Calculated properties

(010) Sr₅N₂S₂ surface (space group C2/m), 9.7 Å thick film / HSE06 / calculated band gap E_g 1.48 eV
Mg₂Zr₂Cd (space group I4/mmm) / PBEsol / calculated band gap E_g 0.00 eV
(001) YPo surface (space group Fm3̄m), 6.2 Å thick film / r²SCAN / calculated band gap E_g 0.00 eV
Sr2Pt2GaAl (space group Ibam), (110) surface, 11.4 Å film / HSE06 / calculated band gap E_g 0.00 eV
Fe₃Al (space group Immm) / PBEsol+DMFT / calculated band gap E_g 0.00 eV; vs measured: Fe3Al (Fm-3m): band gap 0 eV (metallic, no gap)
(100) CoPd₃Ni₄ surface (space group I4/mmm), 3.7 Å thick film / HSE06 / calculated band gap E_g 0.00 eV
Sc3Ta2NbC6 (space group C2/m) / HSE06 / calculated band gap E_g 0.00 eV
In4Al2N3AsP2 (space group R3) / PBEsol / calculated band gap E_g 0.00 eV
Cs₃K₂RbS₆ (space group Imm2) / HSE06 / calculated band gap E_g 2.79 eV
Ti8In (space group I4/mmm), (001) surface, 5.9 Å film / vdW-DF-C09 / calculated band gap E_g 0.00 eV
(001) pyrite-type PbO₂ surface (space group Pa3̄), 8.1 Å thick film / r²SCAN+rVV10 / calculated band gap E_g 0.63 eV; vs measured: bulk PbO2 (β, P42/mnm): optical gap 1.7 eV
ordered Al₀.₇₅In₀.₂₅N (space group Amm2) / PBEsol / calculated band gap E_g 2.04 eV